Relaxed structures from a DFT study of a free-standing (001) film of 4 cation layers cut from polar orthorhombic (Pca21) Hf0.5Zr0.5O2; polar axis c, Hf and Zr in alternate planes, with 2 H2O taken up on each face per 26 Å² cell

They can include metastable forms, forms that only their symmetry keeps from distorting, and reference structures, such as a clean host or a free molecule. Many lattices were held, and may come from another functional. Learned potentials proposed many of the starting structures, and made any amorphous part.

A film (8 H, 4 Hf, 20 O and 4 Zr atoms), relaxed in r2SCAN+rVV10:
36
Lattice="5.0381 0 0 -0.0016 5.2489 0 0 0 26.1" pbc="T T F"
H 2.544 3.612 6.99
H 0.086 3.642 7.314
H 3.68 0.07 7.776
O 2.112 3.339 7.803
O 2.935 0.686 7.938
H 1.058 2.002 7.904
O 4.706 3.975 8.116
O 0.386 1.365 8.23
Hf 1.387 4.95 9.122
Zr 3.675 2.289 9.156
O 2.673 3.769 10.288
O 2.296 1.142 10.358
O 0.236 4.456 10.705
O 4.685 1.836 10.815
Hf 3.72 0.114 11.728
Zr 1.299 2.73 11.729
O 2.39 1.422 12.907
O 2.627 4.062 12.876
O 4.836 0.77 13.27
O 0.203 3.414 13.275
Zr 3.689 2.436 14.271
Hf 1.339 5.056 14.262
O 2.619 0.886 15.413
O 2.37 3.517 15.377
O 4.919 1.904 15.828
O 0.079 4.539 15.805
Hf 3.868 0.405 16.964
Zr 1.162 3.022 16.957
O 2.849 2.113 17.879
O 2.198 4.744 17.877
H 1.565 0.195 18.15
H 3.473 2.822 18.155
O 4.686 3.953 18.243
O 0.327 1.306 18.258
H 0.041 1.642 19.11
H 4.965 4.289 19.097
